Simulation summary

Formula; System; Theory; Remark; Charge state at the electrode Fermi level [e]; Bader electrons gained by the electrode from the defect; Minimum Hf-Hf distance across the vacant site [Å]
O vacancy in a TiN(111)/monoclinic HfO2(001)/TiN(111) stack; distance to the outermost electrode plane 8.4 Å, interface 1, in HfO2 (monoclinic), coordination 3 Hf, sheet density 6.3×10¹³ cm⁻²; r²SCAN; one site in one model; 0.00; 0.01; 3.28